DFT results

compound & symmetry & system & functional & remark & result \\
\hline
tetragonal InCo$_2$Nb$_2$ & P4/mbm & (101)-oriented surface, 5.6 Å film & DFT-PBEsol & - & density of states within about 0.2 eV of the Fermi level 0.919 states/eV per atom \\
hexagonal InPdTi & P$\bar{6}$2m & (10$\bar{1}$0)-oriented surface, 4.4 Å film & DFT-PBEsol & - & density of states within about 0.2 eV of the Fermi level 1.210 states/eV per atom; spin polarisation near the Fermi level 12.89 %; largest spin moment on one atom 0.309 μB \\
ZnHf$_2$C & - & (10-10) film, about 8 Å thick (on the ordered crystal's own axes), with In for the outermost Zn & DFT-HSE06 & - & density of states within about 0.2 eV of the Fermi level 0.430 states/eV per atom \\
Sc4HfN5 & Immm & - & DFT-PBEsol & - & density of states within about 0.2 eV of the Fermi level 0.136 states/eV per atom; shear modulus (Hill average) 177.1 GPa; Young's modulus (Hill average) 421.7 GPa; Poisson's ratio (Hill average) 0.191; longitudinal speed of sound in a polycrystal 8.527 km/s; transverse speed of sound in a polycrystal 5.271 km/s \\
cubic Rh$_3$Ir & Pm$\bar{3}$m & (111)-oriented surface, 6.6 Å film & optB88-vdW & - & density of states within about 0.2 eV of the Fermi level 1.636 states/eV per atom \\
TaNb8 & I4/mmm & (100) surface, 9.8 Å film & DFT-PBEsol & - & density of states within about 0.2 eV of the Fermi level 0.953 states/eV per atom \\
orthorhombic PtSbSe & Pmn2$_1$ & (010)-oriented surface, 20.7 Å film & DFT-HSE06 & - & density of states within about 0.2 eV of the Fermi level 0.393 states/eV per atom \\
monoclinic CuIrBa & C2/m & (100)-oriented surface, 15.9 Å film & DFT-HSE06 & - & density of states within about 0.2 eV of the Fermi level 0.262 states/eV per atom \\
tetragonal La$_2$SbTe$_3$ & P4/nmm & (100)-oriented surface, 4.4 Å film & DFT (LDA) & - & density of states within about 0.2 eV of the Fermi level 0.557 states/eV per atom \\
Fe4Ni5 & I4/mmm & (100) surface, 7.5 Å film & DFT-PBEsol & - & density of states within about 0.2 eV of the Fermi level 1.123 states/eV per atom; spin polarisation near the Fermi level -67.94 %; largest spin moment on one atom 2.914 μB \\
WPt2 & Cmcm & (001) surface, 6.8 Å film & DFT-HSE06 & - & density of states within about 0.2 eV of the Fermi level 0.414 states/eV per atom \\
hexagonal Al$_3$Co$_2$RhHf$_3$ & P$\bar{6}$2m & (10$\bar{1}$0)-oriented surface, 5.9 Å film & DFT (LDA) & doubtful & density of states within about 0.2 eV of the Fermi level 0.967 states/eV per atom \\